DFT results

triclinic C<sub>22</sub>H<sub>28</sub>Cd<sub>2</sub>Cl<sub>2</sub>N<sub>4</sub>O<sub>6</sub> in #2; HSE06; calculated smallest valence-to-conduction band separation at the same k-point: 4.64 eV; calculated band gap including spin-orbit coupling: 4.64 eV
orthorhombic Cu<sub>2</sub>La<sub>2</sub>Si<sub>3</sub> in #63; r²SCAN; CIELAB lightness: 77; CIELAB a*: 0.00; color parameter b*: 2; CIELAB chroma C*: 2
hexagonal Ag<sub>2</sub>AlBa in #194; r²SCAN; orbital-resolved DOS at E<sub>F</sub> for Ba 5d (eV⁻¹ per Ba atom): 0.65; orbital-resolved DOS at E<sub>F</sub> for Ag 4d (eV⁻¹ per Ag atom): 0.073; orbital-resolved DOS at E<sub>F</sub> for Al 3p (eV⁻¹ per Al atom): 0.96
tetragonal CGaRuSc<sub>2</sub> in #123; r²SCAN; electric field gradient V<sub>zz</sub> at C: -2.26 ×10²¹ V/m²; EFG asymmetry parameter η at the C site: 0.00
Sr5W2N7 in P-1; r²SCAN; E(VB) − E(VB−1): 1.25 eV
monoclinic Ga<sub>7</sub>Pt<sub>4</sub>Y<sub>3</sub> in #12; r²SCAN; Pt–Ga nearest-neighbor distance: 2.52 angstrom; Y–Pt nearest-neighbor distance: 2.99 angstrom; Y–Ga nearest-neighbor distance: 3.00 angstrom
tetragonal Au<sub>7</sub>Mn in #139; r²SCAN; magnitude of m<sub>s</sub>(Mn) with SOC: 4.33 μ_B; total m<sub>s</sub> (with SOC): 4.45 μB per formula unit
tetragonal AlNi<sub>2</sub>SbTi<sub>2</sub> in #122; r²SCAN; Ti–Ni nearest-neighbor distance: 2.44 angstrom; Ni–Al nearest-neighbor distance: 2.48 angstrom; Ni–Sb nearest-neighbor distance: 2.54 angstrom
Na2AuAsI6 in R3; r²SCAN+rVV10; Au 5d orbital occupancy per atom: 9.8; Au 5d-band center vs. VBM (occupied states): -2.36 eV; As 4s orbital occupancy per atom: 2.0; As 4s-band center vs. VBM (occupied states): -10.32 eV; As 4p orbital occupancy per atom: 2.7; I 5p orbital occupancy per atom: 5.3
rhombohedral As<sub>2</sub>Cu<sub>3</sub>KLi<sub>2</sub> in #166; HSE06; calculated smallest valence-to-conduction band separation at the same k-point: 0.89 eV; calculated band gap including spin-orbit coupling: 0.76 eV
triclinic C<sub>14</sub>H<sub>12</sub>N<sub>4</sub>O<sub>5</sub> in #2; r²SCAN+rVV10 shifted to the HSE06 gap; calculated offset of the absorption onset above the band gap: 0.03 eV; energy at which direct absorption first reaches 10 per micrometre: 2.37 eV; direct absorption coefficient at 589 nm: 0.00 per μm; maximum theoretical PV efficiency for a 0.5-micrometer-thick absorber (direct absorption only): 15.3 %
triclinic Al<sub>2</sub>Ga<sub>7</sub>Mg<sub>2</sub> in #2; r²SCAN; abs(C<sub>Q</sub>) for Al: 3.15 MHz; Al NQR frequency ν<sub>NQR</sub> (highest line): 0.875 MHz
triclinic C<sub>11</sub>H<sub>14</sub>N<sub>2</sub>OS in #2; r²SCAN+rVV10; cell volume per atom: 9.1 Å³ per atom
tetragonal InPd<sub>14</sub>Te in #123; r²SCAN; mean interband ε″ (800–2500 nm): 54
monoclinic As<sub>3</sub>La<sub>8</sub>Se<sub>4</sub> in #12; r²SCAN+rVV10; formation energy: -1.95 eV/atom
hexagonal As<sub>3</sub>Ba<sub>5</sub>ClO<sub>12</sub> in #176; r²SCAN; formation energy: -2.57 eV/atom
cubic MgMn<sub>4</sub>Nb in #216; r²SCAN; Drude plasma energy ħΩ_p: 2.32 eV; RMS Fermi velocity: 2.33 ×10⁵ m/s; ρ·λ: 23.2 ×10⁻¹⁶ Ω m²
trigonal Cs<sub>2</sub>Gd<sub>2</sub>S<sub>3</sub>Se in #156; r²SCAN+rVV10; Gd–S nearest-neighbor distance: 2.80 angstrom; Gd–Se nearest-neighbor distance: 2.89 angstrom; Cs–S nearest-neighbor distance: 3.47 angstrom
tetragonal LiPSe<sub>4</sub>Tl<sub>2</sub> in #82; r²SCAN+rVV10; P–Se nearest-neighbor distance: 2.22 angstrom; Li–Se nearest-neighbor distance: 2.51 angstrom; Tl–Se nearest-neighbor distance: 3.20 angstrom
tetragonal BiNi<sub>2</sub>S in #122; r²SCAN; CIELAB lightness: 79; CIELAB a*: 1; color parameter b*: 2; CIELAB chroma C*: 3
cubic CeInPt<sub>4</sub> in #216; r²SCAN; interband part of Im ε(ω) at a photon energy of 0.5 eV: 83; interband part of Im ε(ω) at a photon energy of 0.75 eV: 62; interband part of Im ε(ω) at a photon energy of 1 eV: 40; interband part of Im ε(ω) at a photon energy of 1.25 eV: 27; interband part of Im ε(ω) at a photon energy of 1.5 eV: 36; interband part of Im ε(ω) at a photon energy of 2 eV: 27
Li4AlCr3O8 in P2/m; r²SCAN+U; b-axis electron effective mass: 4.2 m_0; effective electron mass at 4° to the a direction: 5.4 m_0; m<sub>e</sub>* at 4° from the ab-plane normal: 22 m_0
rhombohedral IrNb<sub>3</sub>O<sub>24</sub>P<sub>6</sub> in #146; r²SCAN; formation energy: -2.43 eV/atom
Y5Ir2 in C2/c; r²SCAN; Y 4d orbital occupancy per atom: 2.0; band center ε_4d − E<sub>F</sub> of occupied Y states: -1.94 eV; Ir 5d orbital occupancy per atom: 8.1; band center ε_5d − E<sub>F</sub> of occupied Ir states: -2.82 eV
tetragonal Mn<sub>3</sub>TiV<sub>2</sub> in #123; r²SCAN; bare conduction-electron plasma energy E<sub>p</sub>: 4.20 eV; unscreened plasma energy (minimum over polarisation directions): 3.97 eV; lowest bulk plasmon energy: 9.93 eV; solar energy absorption of an opaque layer: 44 %; fraction of daylight transmitted by a 10-nm-thick film: 25 %; width of the hyperbolic region: 0.00 eV
TbPO4 in I41/amd; r²SCAN; ab-plane hole mass: 2.4 m_0; hole effective mass along the c axis: 8.3 m_0
tetragonal Ga<sub>8</sub>Mn<sub>4</sub>Y in #139; r²SCAN; Mn–Ga nearest-neighbor distance: 2.58 angstrom; Y–Ga nearest-neighbor distance: 3.00 angstrom
orthorhombic HgSeSn in #63; HSE06; calculated band-gap energy: 0.00 eV
rhombohedral NiSc<sub>2</sub>Zn<sub>16</sub> in #160; r²SCAN; cell volume per atom: 14.7 Å³ per atom
orthorhombic CsTl in #70; r²SCAN; elastic constant C<sub>44</sub>: 4.1 GPa; elastic constant C<sub>55</sub>: 5.0 GPa; elastic constant C<sub>66</sub>: 3.1 GPa
monoclinic C<sub>22</sub>H<sub>14</sub>Br<sub>2</sub>F<sub>4</sub>N<sub>6</sub>O<sub>2</sub>Zn in #5; r²SCAN+rVV10; Zn–Br nearest-neighbor distance: 2.33 angstrom
orthorhombic Ag<sub>6</sub>LaZn<sub>6</sub> in #71; r²SCAN; electric field gradient V<sub>zz</sub> at La: 3.53 ×10²¹ V/m²; EFG asymmetry parameter η at the La site: 0.60; abs(C<sub>Q</sub>) for La: 17.6 MHz; La NQR frequency ν<sub>NQR</sub> (highest line): 3.63 MHz